First-principles data

compound	space group	functional	result
BiSbTe3	P2/m, No. 10	r2SCAN+rVV10	elastic modulus c46 -10.3 GPa
Mg3ZrPt4	P4/mmm	DFT (r2SCAN)	theoretical electronic band gap 0.00 eV
KEu(NH2)4	C2/c, No. 15	DFT (r2SCAN)	europium site moment 6.10 μ_B
cesium thallium uranium chloride (CsTl2UCl6)	R3, No. 146	r2SCAN+U shifted to the HSE06 gap	direct absorption onset at α = 1 μm⁻¹ 2.94 eV; theoretical blueshift of the absorption onset from the bandgap 0.09 eV; direct absorption onset at α = 10 μm⁻¹ 3.61 eV; coefficient of direct absorption for 589 nm light 0.00 per μm; ideal solar conversion efficiency of a 0.5 micron thick PV cell without phonon-assisted absorption 5.1 %
Fe3CrSb2(PO4)6	R3	r2SCAN+U	Cr-site μ_spin magnitude (incl. SOC) 2.43 μ_B; spin contribution to the total magnetic moment with SOC 2.00 μB per formula unit
cesium dysprosium magnesium telluride (CsDyMgTe3)	Cmcm, No. 63	r2SCAN+rVV10	average electron effective mass 0.51 mₑ
C14H9BrN2	P2_1, No. 4	r2SCAN+rVV10	average electron effective mass 14.00 mₑ
Rb3CeAc2Te6	C2/m	r2SCAN+rVV10	shortest Ce–Te distance 3.24 Å; shortest Ac–Te distance 3.33 Å; shortest Rb–Te distance 3.64 Å
barium ruthenium silicide (BaRuSi)	P4/nmm, No. 129	DFT (r2SCAN)	elastic modulus c11 112 GPa; elastic modulus c12 25.4 GPa; elastic modulus c13 5.9 GPa; elastic modulus c33 17.3 GPa; elastic modulus c44 4.2 GPa; elastic modulus c66 54.4 GPa
CuGaTeSe	I2_12_12_1, No. 24	r2SCAN+rVV10	average Bader volume per Cu atom 16.0 Å³; average Bader volume per Ga atom 16.4 Å³; average Bader volume per Te atom 35.1 Å³; average Bader volume per Se atom 29.2 Å³
intermetallic MgHfPd2Ga2	P-3m1, No. 164	DFT (r2SCAN)	density of states at the Fermi level with spin-orbit coupling 0.46 per eV per atom
TlFeBr4	Pnna	r2SCAN+U+rVV10	bulk/shear modulus ratio 2.47; longitudinal speed of sound 2.20 km s⁻¹; v_t 1.13 km s⁻¹; average speed of sound 1.26 km s⁻¹; Debye temperature (Θ_D) 118 K; κ_L,min 0.24 W/mK
neodymium scandium oxide (NdScO3)	Pnma, No. 62	DFT (r2SCAN)	m_e* (DOS) 3.1 mₑ; conduction band effective density of states N_c at 300 K 1.3e+20 per cm³; ΔE to next CB 0.02 eV; effective mass of a hole (m*_h) 2.4 mₑ; m_h* (DOS) 4.3 mₑ; hole effective density of states (Nv) at 300 K 2.3e+20 per cm³
CaPbAc2O6	P21/c	DFT (r2SCAN)	V_zz at the Ca nucleus 0.56 ×10²¹ V/m²; EFG asymmetry (Ca) 0.43; magnitude of C_Q(Ca) 0.548 MHz; highest nuclear quadrupole resonance frequency of calcium 0.115 MHz; V_zz at the Pb nucleus -5.22 ×10²¹ V/m²; EFG asymmetry (Pb) 0.92
lithium barium lutetium selenide (LiBaLuSe3)	Cmcm, No. 63	r2SCAN+rVV10	energy above the convex hull 0.0 meV/atom; atomization energy per atom 4.85 eV per atom; crystal density 6.07 g cm⁻³
LaHgO2Cl	P2_1/m, No. 11	DFT (r2SCAN)	average Bader volume per La atom 19.3 Å³; average Bader volume per Hg atom 21.7 Å³; average Bader volume per O atom 13.8 Å³; average Bader volume per Cl atom 29.1 Å³
europium uranium oxide (Eu3U2O10)	C2/m, No. 12	DFT (r2SCAN)	theoretical energy gap E_g in the insulating spin channel 2.47 eV
CH3KO4S	P2_1/c, No. 14	r2SCAN+rVV10	shortest H–C distance 1.09 Å; shortest C–O distance 1.44 Å; shortest O–S distance 1.45 Å; shortest K–O distance 2.72 Å
AgGa4Al	C2/c	DFT (r2SCAN)	theoretical electronic band gap 0.00 eV
intermetallic Ca4In2Al	R-3m, No. 166	DFT (r2SCAN)	modulus of elasticity in shear 20.3 GPa; Young modulus 50.0 GPa; lateral contraction ratio ν 0.23; crystal density 3.19 g cm⁻³; bulk modulus (K) 30.8 GPa; universal anisotropy index A^U 0.77
sodium silver mercury fluoride (Na2AgHgF8)	P-1, No. 2	hybrid DFT (HSE06)	theoretical electronic band gap 2.25 eV
tin vanadium bromide (SnVBr4)	P2/m, No. 10	r2SCAN+U+rVV10	spin splitting between the valence band edges 0.56 eV; spin splitting between the conduction band edges 0.05 eV
(H3O)(HF)F	P2_1/c, No. 14	r2SCAN+rVV10	modulus of elasticity in shear 8.8 GPa; Young modulus 22.7 GPa; lateral contraction ratio ν 0.29; crystal density 1.82 g cm⁻³; bulk modulus (K) 17.0 GPa; universal anisotropy index A^U 0.81
ordered CaMg1.5Zn0.5	R-3m, No. 166	DFT (r2SCAN)	average Bader volume per Ca atom 17.5 Å³; average Bader volume per Mg atom 23.4 Å³; average Bader volume per Zn atom 44.0 Å³
Fe5Pt4	I4/mmm	DFT (r2SCAN)	Drude plasma frequency 5.09 eV; rms electron group velocity at E_F 6.22 ×10⁵ m/s; figure of merit ρ_0λ 14.5 ×10⁻¹⁶ Ω m²; plasma frequency along the direction where it is lowest 4.70 eV; ω_p,max 5.27 eV; product of resistivity and electron mean free path along the most favourable axis 13.7 ×10⁻¹⁶ Ω m²
HoPtSn	P-62m	DFT (r2SCAN)	compression modulus 123 GPa
intermetallic Y12Fe6Zn	Im-3, No. 204	DFT (r2SCAN)	net magnetic moment μ 0.46 μB per atom
La6C2NSe3	C2/m, No. 12	DFT (r2SCAN)	V_zz at the C nucleus 0.39 ×10²¹ V/m²; EFG asymmetry (C) 0.03; V_zz at the N nucleus 0.25 ×10²¹ V/m²; EFG asymmetry (N) 0.20; magnitude of C_Q(N) 0.123 MHz; highest nuclear quadrupole resonance frequency of nitrogen 0.098 MHz
intermetallic Ba2AgAuZn	P2_1/m, No. 11	DFT (r2SCAN)	bulk resistivity times mean free path along the axis where the product is largest 49.7 ×10⁻¹⁶ Ω m²
C28H32ClCuN8S4	I-4, No. 82	r2SCAN+rVV10	energy above the convex hull 162 meV/atom; atomization energy per atom 4.78 eV per atom; crystal density 1.47 g cm⁻³
cobalt manganese bromide (CoMn2Br6)	C2/m, No. 12	r2SCAN+U+rVV10	mean atomic volume 26.2 Å3/atom
intermetallic Y4Pt5Cu	C2/m, No. 12	DFT (r2SCAN)	CIE 1976 lightness 74; redness (a*) 1; CIELAB b* -3; C* 3